DFT results

orthorhombic Ge1 O8 Si2 Ti1 (Immm), (001) in-plane biaxial strain of +1.6%
functional: r2SCAN+D3(BJ)
lowest optical phonon frequency at Γ (imaginary shown as negative): 127.8 1/cm
orientationally averaged electronic relative permittivity ε_r,∞: 4.430
isotropically averaged refractive index n(λ → ∞): 2.105

cubic Ni2 O4 Pb1 (Fd3̄m)
functional: SevenNet-l3i5 (machine-learned potential)
lowest optical phonon frequency at Γ (imaginary shown as negative): 83.34 1/cm